1. Ba2Rh3PdSb4 in P-4m2, neutral Sb-on-Rh antisite (5-fold site), 30-atom cell: DFT (PBEsol) mean density of states in a window of roughly ±0.4 eV centred on EF 0.573 states/eV per atom
2. Ba3As2P in P-62m, neutral P vacancy, 36-atom cell, from the pure elements: optB88-vdW (remark: doubtful: it includes the strain energy of another functional's geometry) energy of formation 2.0 eV
3. ordered Ba0.5Sr0.5Te(110) surface in No. 123, 17.0 Å slab: DFT (LDA) valence band maximum below the vacuum level 4.6 eV
4. strontium platinum tin arsenide (SrPt2SnAs) in No. 11: hybrid DFT (HSE06) computed VBM–CBM gap 0.0 eV
5. hafnium niobium carbide (HfNb4C3) in No. 194, Zr_Hf defect, 16.7% Zr-doped: DFT (r2SCAN) mean density of states in a window of roughly ±0.4 eV centred on EF 0.532 states/eV per atom
6. HfTiZr2Co2Si4 in C222: DFT (r2SCAN) net magnetic moment μ 0.3 μB per atom
7. Mg4Cu5Zn in P4/mmm: SevenNet-0 (machine-learned potential) modulus of rigidity (Hill average) 22.40 GPa, isotropic Young's modulus in the Voigt–Reuss–Hill (VRH) scheme 61.34 GPa, second-order elastic constant C11 90.05 GPa, second-order elastic constant C12 72.43 GPa, second-order elastic constant C13 71.51 GPa, second-order elastic constant C33 91.53 GPa
8. NaCd4As3 in R-3m, Mg substituting for Cd (3-fold site), 1 in 16: DFT (r2SCAN) mean density of states in a window of roughly ±0.4 eV centred on EF 0.054 states/eV per atom